{"compound": "6-atom Pd cluster on β-Si3N4(10-10) with 4.5 NH2 and 4.5 NH per nm²", "system": "most stable structure located, not reacted with the substrate", "method": "r²SCAN+rVV10", "remark": "this method missed its lab check; an atom lies within the surface", "binding energy per atom against free atoms (positive if bound) [eV]": 2.84, "energy to split into adsorbed clusters of 4 and 2 atoms [eV]": 1.99, "energy to split into adsorbed clusters of 3 and 3 atoms [eV]": 2.59}
{"compound": "2-atom Sn cluster on Ru(0001) covered by a full monolayer of H in fcc hollow sites", "system": "most stable structure located, not reacted with the substrate", "method": "r²SCAN+rVV10", "remark": "this method missed its lab check", "binding energy per atom against free atoms (positive if bound) [eV]": 3.64}